We ran HSE06 on r²SCAN geometries on an O atom (bonded to 2 In, 1 Ga and 1 Zn; 2.70 Å from the defect) at interstitial H (charge -1; as a hydroxyl; nearest metals Ga at 2.4 Å, Zn at 2.5 Å, Zn at 2.5 Å, In at 2.6 Å and In at 3.1 Å) in reduced-density amorphous InGaZnO4 (ρ = 5.24 g cm⁻³) (remark: such values missed their lab check; a learned potential made the glass; metals trap two of the electrons, and in HSE06 such forms are almost never as stable as charge +1; includes a lasting rearrangement of the glass) and found that its quadrupole coupling C_Q of ¹⁷O is -3.23 MHz.